Simulation summary

Crystal	Symmetry	Method	Density of electronic states at ε_F [per eV per atom]
La2Pd4Ga3Bi	P-4m2, No. 115	r2SCAN	0.56
Ca2Mg	I4/mmm	r2SCAN	0.94
V6GaSb	Pm-3	r2SCAN	1.24
ZnSc5Se4	I4/m	r2SCAN	0.33